crystal & symmetry & method & result \\
\hline
V4CoIr4 & No. 139 & r2SCAN meta-GGA & V-3d N(E_F) per eV per V atom 1.09; Co-3d N(E_F) per eV per Co atom 0.47; Ir-5d N(E_F) per eV per Ir atom 0.32 \\
MnNi6Al & No. 123 & r2SCAN meta-GGA & unscreened Drude plasma frequency ħω_p 5.25 eV; energy of the lowest plasmon mode 11.69 eV; LSPR quality factor −ε′/ε″ (λ = 633 nm) 0.16; solar absorptivity of the opaque material 36 %; visible light transmittance of a 10 nm film 17 %; energy width ΔE of the hyperbolic window 0.00 eV \\